Computed values

With HSE06 hybrid DFT, we obtain for PdSrO₃ in C2/m (+2% biaxial (010) strain at constant perpendicular cell length) a computed minimum direct band gap of 3.335 eV. Calculations on SrBaSe₂O₆ in R3̄ with AM05 yield a computed minimum direct band gap of 4.519 eV. With optB88-vdW, we obtain for BaLu2O4 in Fd-3m a computed minimum direct band gap of 3.266 eV. Calculations on GaLi₂BS₄ in I4̄ with DFT (PBEsol) yield a computed minimum direct band gap of 2.867 eV. Calculations on AlIn₂P₂As in Cm (at 1.5 GPa) with HSE06 hybrid DFT yield a computed minimum direct band gap of 1.747 eV. With HSE06 hybrid DFT, we obtain for NaInSe2 in P-3m1 (-1% biaxial strain in the (0001) plane) a computed minimum direct band gap of 2.113 eV. With HISS, we obtain for P₂S₃ in P2₁/c a computed minimum direct band gap of 3.606 eV. Calculations on Ca₃AsF₃ in P2₁/m with RS-DDH yield a computed minimum direct band gap of 2.127 eV. Calculations on LuYLi₆As₄ in C2/m ((100)-plane biaxial strain: +3%) with DD-RSH-CAM+SOC yield a computed minimum direct band gap of 0.606 eV. With HSE06 hybrid DFT, we obtain for Mg2Si2PSbAs2 in C2 a computed minimum direct band gap of 1.574 eV. Calculations on AgNCO in Cmcm (+1.6% biaxial (010) strain at constant perpendicular cell length) with RS-DDH yield a computed minimum direct band gap of 4.279 eV. Calculations on GaIn₂PAs₂ in Imm2 with GW (G0W0@r²SCAN) yield a computed minimum direct band gap of 0.850 eV.